Computed values

ωB97M-V/SMD//B3LYP-D4 gives H₃PO₄-mediated Si–N bond breaking with H₃O⁺ participation in the Si(NHSiH₃)₃-NH₂ cluster model of SiN_x in aqueous media (microsolvated by 3 additional H2O, c(preassociated etchant) = 1 mol/L, associative path) (remark: this method missed its lab check) an electronic energy of the reactant complex relative to the separated reactants of -91.2 kJ/mol, an electronic energy of the first transition state relative to the separated reactants (Si-O forms) of -93.8 kJ/mol, an electronic energy of the first intermediate relative to the separated reactants (adduct) of -104.9 kJ/mol, an electronic energy of the second transition state relative to the separated reactants (H transfer) of -99.6 kJ/mol, an electronic energy of the second intermediate relative to the separated reactants (adduct) of -142.6 kJ/mol and an electronic energy of the third transition state relative to the separated reactants (Si-N breaks) of -107.1 kJ/mol. transition-state theory on rev-vdW-DF2 with r²SCAN+rVV10's prefactor predicts that a single In adatom on monolayer WSe2 (remark: the same calculation in r2SCAN+rVV10 missed its lab check on barriers) has a rate per path of hopping in the easiest direction (25 °C) of 3.6e+10 s⁻¹. DFT-PBEsol gives the band of the O-H stretch of weakly hydrogen-bonded OH bonded to two Ir (one mode per cell) at the reacting site after the step RuCp2 → C10H9Ru* + H* (RuCp2 dissociates at a C-H bond of a ring) on Ir(111)-(2×2)-O (fcc hollow, 1/4 ML) (lateral cell size 1.0 nm²) (remark: such values missed their lab check in r2SCAN+rVV10; the product may have lower forms) a harmonic wavenumber of 2943 cm-1. G0W0@ωB97X-D3(BJ)//ωB97X-D3(BJ) gives gaseous Mo(iPrCp)H (name: hydrido(isopropylcyclopentadienyl)molybdenum) (remark: not checked against measurements; a ground state's spin is unsure) a binding energy of occupied level 19 (counted from the highest, with levels of like energy grouped) of 15.7 eV, a binding energy of occupied level 20 (counted from the highest, with levels of like energy grouped) of 17.0 eV, a binding energy of occupied level 21 (counted from the highest, with levels of like energy grouped) of 17.9 eV, a binding energy of occupied level 22 (counted from the highest, with levels of like energy grouped) of 18.3 eV, a binding energy of occupied level 23 (counted from the highest, with levels of like energy grouped) of 19.9 eV and a binding energy of occupied level 24 (counted from the highest, with levels of like energy grouped) of 22.6 eV. B3LYP-D4/C-PCM predicts that the intermediate in the aqueous cleavage of the Ge-O bond of Ge(OH)3-OGe(OH)3 (a cluster model of GeO2) by HF (no further explicit waters, etchant at 1 mol/L, associative path; at this point: adduct) has a Ge-O distance (bond to the leaving group) of 1.785 Å, a Ge-F distance (new bond) of 1.811 Å and an angle between the new bond and the bond to the leaving group of 95 degrees. r²SCAN+rVV10 predicts that a parallel bilayer of H-WTe2 on GaS with its upper layer shifted 5/6 of the cell's long diagonal from AbbA AbA stacking (sites lettered from the bottom, anions in capitals, strained to a common lattice, AbbA BcB is at 1/3) (remark: not checked against measurements) has an energy relative to AbbA BcB stacking of 34.87 meV per unit cell, an interlayer spacing between the facing atomic planes of 3.759 Å and an electrostatic potential step (vacuum above minus below) of -11.7 mV. DFT-r2SCAN predicts that a trivalent germanium center (three Ge-Ge back bonds) plus added chlorine near the (001) Ge/HfO₂ boundary (0.4 Å inside the Ge from interface 1, where its top (001) surface meets HfO₂) (remark: one site in one model; one charge is only metastable; a lower structure may be missing; the passivant also bonds to other atoms; the same calculation in HSE06 missed its lab check) has a transition level above valence band of Ge (+2/0) of -0.80 eV. DD-RSH-CAM gives niobium replacing yttrium (Nb_Y) in YAG (Y₃Al₅O₁₂) (remark: less sure for a partly filled d or f shell; the carriers may be the host's own; a charge may not be stable; the host's gap may be too wide) a transition level above valence band (0/-1) of 7.25 eV and a transition level below conduction band (0/-1) of 0.83 eV. DFT-r2SCAN predicts that an In atom (bonded to 5 O; 1.90 Å from the defect) at an O vacancy (charge +2; the missing O was bonded to 3 In; nearest metals In at 1.9 Å, In at 2.0 Å, In at 2.2 Å, In at 3.7 Å and In at 3.9 Å) in amorphous In-Zn oxide (In:Zn = 5:1) (remark: not checked against measurements; a learned potential made the glass; without the cell's charged background, about 0.2 eV higher per unit of positive charge; with the core hole its sign may differ) has an initial-state In 1s binding-energy shift (relative to its element's mean in the defect-free film) of 0.24 eV and an initial-state In 1s binding-energy shift (relative to the same atom without the defect) of 0.03 eV. r²SCAN on HSE06 geometries gives B on C's site next to Sc on Si's site in 4H-SiC (space group P63mc) (4H polytype, charge -1, spin 1/2, on the hexagonal site of C and the quasi-cubic site of Si, about Cs symmetry) a net spin on all the B atoms of 0.55 electrons, a net spin on all the C atoms of 0.17 electrons, a net spin on all the Sc atoms of 0.21 electrons and a net spin on all the Si atoms of 0.07 electrons. DFT (LDA) predicts that polar orthorhombic (Pca21) Hf₀.₅Zr₀.₅O₂ with Ba on 3.12% of the cation sites and compensating vacancies on 1.56% of the O sites (lattice-matched to the polar phase's (001) plane under 0% biaxial strain, own minimum-energy orientation, cation disorder from a single Zr₁₆Hf₁₅BaO₆₃ SQS) (remark: not checked against measurements) has an energy relative to the polar Pca21 film of 0.0 meV per formula unit. r²SCAN-D4/SMD//B3LYP-D4 gives the aqueous H₂O₂ etch step on an oxidized Nb nitride surface (cluster NbO(OH)₂-NHNbO(OH)₂, Nb-N bond broken, O-O bond kept) (explicit solvation by 3 further H2O, 1 mol dm⁻³ etchant, mechanism in which the metal first coordinates the new ligand) (remark: this method missed its lab check; in ωB97M-V/SMD it lies below a neighboring minimum, so is no barrier from that side; includes the metal's uptake of water; the metal may hold too few waters; forms with a further bridge, which can be much lower, were left out) a Gibbs energy of the first transition state relative to the separated reactants (Nb-O forms, 25 °C) of -66.4 kJ/mol. rev-vdW-DF2//r²SCAN+rVV10 predicts that the reaction O-Co(C5H5)* + H2S → O-Co(SH)* + CpH (co-reactant's ligand exchange; following O-H* + CoCp2 → O-Co(C5H5)* + CpH; the grafted Co is bonded to one O and one OH of the surface) on OH-terminated α-cristobalite SiO₂(101), 4.9 single SiOH/nm² (1.63 nm² slab cell) (remark: r2SCAN+rVV10 missed its lab check on barriers; a higher saddle may lie on the way; a spin crossing wasn't calculated; its electronic state is in doubt; the reference surface isn't in its lowest form) has a transition-state energy (relative to the separated reactants) of -0.56 eV. HSE06-D3//r²SCAN+rVV10 gives C₂H₆ on bare hex-La₂O₃(0001) (intact molecule, surface coverage 0.83 nm^-2) an adsorption energy (negative if bound) of -0.36 eV. harmonic transition-state theory on RPBE//rev-vdW-DF2 gives the reaction CH3CH2CH3* → CH3CH2CH2* + H* on Si/Ti-terminated Ti5Si3(0001) (remark: the program warned about an electronic state; the reactant is unbound in this method, so this means little) a log10 of the forward rate constant in s⁻¹ (200 °C) of 6.3, a log10 of the forward rate constant in s⁻¹ (300 °C) of 7.4 and a log10 of the forward rate constant in s⁻¹ (400 °C) of 8.1. DFT-HSE06 predicts that hafnium replacing germanium next to an oxygen vacancy (Hf_Ge–V_O) in α-quartz GeO₂ (space group #152) (ground-state configuration in each charge state) (remark: energies and stresses disagree on it; not checked against measurements) has a relaxation volume (charge +2, Fermi level at the valence band top) of 2.5 Å³ and a relaxation volume (charge +2, Fermi level at the conduction band bottom) of 20.5 Å³. rev-vdW-DF2 predicts that AlH(CH3) adsorbed on Al-terminated RuAl(100) precovered with 1.9 dmbd per nm² (1.61 nm² cell, dmbd: 2,3-dimethylbutadiene) (remark: the program warned about an electronic state) has a net Bader charge on the adsorbate of 0.43 e, a work function change on adsorption of -0.06 eV and a highest harmonic wavenumber of the adsorbate of 3013 cm-1. DFT-r2SCAN gives vacancy-mediated migration of iridium in tetragonal TiAl₃ (space group #139) (starting from Ir_Al + V_Al, lowest-energy pair with Ir moved to the Ti site) (remark: not checked against measurements; activation energies built on it missed their lab check) a migration barrier (within the (001) plane) of 1.59 eV, a upper bound on the migration barrier (in all three dimensions) of 2.19 eV and a top of the highest hop in which the guest moves (above the lowest guest-vacancy pair) of 1.59 eV. rev-vdW-DF2//r²SCAN+rVV10 predicts that bare Rh(100) following sulfur adsorption, 10.5 × 10¹⁴ cm⁻² S added (lateral cell area of 1.15 nm²) (remark: a rebuilt layer, which a real surface needn't reach; r2SCAN+rVV10 missed its lab check on level shifts; r2SCAN+rVV10's magnetism here may be an artefact) has a work function of 5.42 eV and a change in work function from the unmodified surface of 0.05 eV. r²SCAN+rVV10//rev-vdW-DF2 gives the reaction HCOOH* → CHOH* + O* on Mo(110) precovered with 1.7 C6H6 per nm² (1.75 nm² cell) (remark: the same calculation in rev-vdW-DF2 missed its lab check on clean surfaces' barriers; the barrier may be too high, as the path starts above the reactants' lowest state) an activation barrier from the adsorbed reactant of 0.47 eV and a reverse activation barrier from the separately adsorbed products of 1.61 eV. HISS gives yttrium replacing hafnium next to an oxygen vacancy (Y_Hf–V_O) in monoclinic HfO₂ (space group #14) (at the O site with 3 Hf neighbors (average distance 2.08 Å), spin moment 0 μB in the +1 charge state and 1 μB in the 0 charge state, with the 0 charge state in a metastable structure) a mass-weighted displacement ΔQ between the charge states (+1/0) of 3.44 amu^½ Å and a largest displacement of an atom between the charge states (+1/0) of 0.28 Å. PBEsol ΔSCF on r²SCAN+rVV10 geometries gives a surface Ga atom (bonded to H and 3 O; level with the adsorbate-free surface's top heavy atom) beside reacted trisilylamine (split into H8NSi3 (on Ga and O) and H (on Ga)) on bare β-Ga2O3(010) (coverage 0.73 per nm²) (remark: its lab check passed, but had no case like this; the surface is metastable, as it has a lower form; other products may be lower) a core-level Ga 2p3/2 binding-energy shift (relative to the substrate's own line) of 0.18 eV. DFT-HSE06 gives lanthanum replacing aluminum next to an oxygen vacancy (La_Al–V_O) in sapphire (Al₂O₃) (charge +1, spin 1/2, about C1 symmetry, nucleus: O with 4 Al at 1.81 to 1.98 Å, 1.81 Å from the atom with the most spin) a principal ¹⁷O hyperfine value (smallest in size) of -15.5 MHz, a principal ¹⁷O hyperfine value (middle in size) of -15.6 MHz, a principal ¹⁷O hyperfine value (largest in size) of -25.9 MHz and a core-polarization part of the isotropic ¹⁷O hyperfine coupling of 2.33 MHz. PBEsol on HSE06 geometries gives Ca on Al's site next to Ge on Al's site in wurtzite AlN (space group P63mc) (charge +1, spin 1/2, about C1 symmetry, nucleus: N with 4 Al at 1.86 to 1.91 Å, 2.79 Å from the atom with the most spin) an isotropic ¹⁴N hyperfine coupling a of 1.88 MHz, an axial ¹⁴N hyperfine coupling b (A∥ = a + 2b) of 3.60 MHz, a quadrupole coupling eQVzz/h of ¹⁴N of 0.13 MHz and a net spin on the atom (in its Voronoi cell) of 0.067 electrons. r²SCAN on HSE06 geometries gives Sc on Mg's site next to a vacancy of Mg in MgO (space group Fm-3m) (charge 0, spin 1/2, about Cs symmetry) (remark: HSE06, which gave the structure, may spread the hole too far) a net spin on all the Mg atoms of -0.02 electrons, a net spin on all the O atoms of 1.02 electrons and a net spin on all the Sc atoms of 0.00 electrons. DFT-HSE06 predicts that bismuth replacing magnesium (Bi_Mg) in cubic Mg₃CdTe₄ (space group #215) (alloy with ordered site occupancies) (remark: spin-orbit coupling matters here, and is left out; the host's gap may be too narrow) has a transition level above valence band (+1/0) of 1.88 eV, a transition level below conduction band (+1/0) of 0.87 eV, a transition level above valence band (0/-1) of 2.30 eV and a transition level below conduction band (0/-1) of 0.45 eV. DFT-r2SCAN gives an additional rhodium atom in the amorphous AlN matrix (q = +1, midgap Fermi level, mean over the most stable site in each supercell) (remark: not checked against measurements; a learned potential made the glass; the glass settled further in some cells) a solution energy (against bulk Rh) of 2.09 eV and a solution energy (against a free Rh atom) of -3.32 eV. r²SCAN+rVV10 predicts that a top Mg atom (originally bonded to 5 F) carrying 2 NH2 (the surface has 2 F fewer) on MgF₂(110) (lateral cell area of 1.58 nm²) (remark: a state may be metastable) has a Bader charge of the Mg atom of 1.77 e, a total Bader charge of the ligands of -1.67 e, an outward displacement of the Mg atom of 0.20 Å, a length of the Mg atom's shortest bond to the surface of 1.99 Å and a number of the Mg atom's remaining bonds to the surface of 4. LC-ωPBE-D3(BJ)/SMD//B3LYP-D4 with no outer waters gives the aqueous conversion of [Ce(CH4N2O)(H2O)7]³⁺ (dodecahedral, doublet, ligand bound by 1 carbonyl O) to [Ce(CH4N2O)(H2O)6]³⁺ (capped trigonal prismatic, doublet, ligand bound by 1 carbonyl O) (balanced by liquid water; ligand, in any protonation state: urea) (remark: not checked against measurements) a standard Gibbs energy change at 25 °C of 4.1 kJ/mol. DFT-r2SCAN gives an extra Ca atom in hydrogenated amorphous silicon carbonitride (SiCN:H) with 21% H (Fermi level at mid-gap) (remark: not checked against measurements; the glass is a bond-switching model; no lower charge was tried; the guest binds to a flaw of the glass in some cells) a most stable charge state of 0.00 e. rev-vdW-DF2 gives adsorbed Al(CH₃)₃ on Al-terminated Al₃Ta(110) carrying 15.1 pre-adsorbed F per nm² (simulation cell of 1.4 nm² in the surface plane) (remark: the surface itself rearranges; the layer rearranges into a lower form than its reference; the layer has a lower arrangement that the search missed; the search may have missed a lower arrangement of the layer; may include a further rebuilding of the surface) a net Bader charge on the adsorbate of 0.16 e, a work function change on adsorption of -0.80 eV and a highest harmonic wavenumber of the adsorbate of 3102 cm-1. DFT-HSE06 gives gallium replacing tin next to a hydrogen interstitial defect (Ga_Sn–Hᵢ) in cassiterite (SnO₂) (charge +1, spin 1/2, about C1 symmetry, nucleus: Sn with 6 O at 2.06 to 2.07 Å, 4.77 Å from the atom with the most spin) (remark: the isotropic part lacks core polarization) an isotropic ¹¹⁹Sn hyperfine coupling a of 14.0 MHz and an axial ¹¹⁹Sn hyperfine coupling b (A∥ = a + 2b) of -0.82 MHz.